First-principles data

crystal & system & theory & remark & Ti 2p3/2 core-level binding energy (CLBE, Fermi-level reference, aligned to one measured peak) [eV] \\
\hline
clean C54 TiSi2(001) surface & surface Ti atom (bonded to 6 Si, and to O and C of the adsorbate; 0.1 Å above the adsorbate-free surface's top heavy atom) beside intact adsorbed CO, surface concentration Γ = 0.64 nm⁻² & PBEsol ΔSCF on r²SCAN+rVV10 geometries & its lab check passed, but had no case like this; the thin slab distorts; the surface is metastable, as it has a lower form; its calibration, in a metal, may not carry over & 454.05 \\
bare, unpassivated (100) TiN & surface Ti atom (bonded to H and 5 N; 0.1 Å below the adsorbate-free surface's top heavy atom; one of 2 alike) beside intact adsorbed SiH4, surface concentration Γ = 0.86 nm⁻² & RPBE ΔSCF on r²SCAN+rVV10 geometries & its lab check passed, but had no case like this; its calibration, in a metal, may not carry over & 454.82 \\